hydroxylated anatase TiO2(001), with 4.7 terminal OH per nm², surface Ti atom (bonded to 4 O, and to O of the adsorbate; 1.5 Å below the adsorbate-free surface's top heavy atom) beside the adsorbed product of the step OH* + AcOH → OAc* + H2O, coverage 0.78 per nm² | HSE06 ΔSCF on r2SCAN+rVV10 geometries (remark: the real surface's full reconstruction is left out; the product may have lower forms; less sure for a transition metal in a compound) | core-level Ti 2p3/2 binding-energy shift (relative to the substrate's own line): -0.23 eV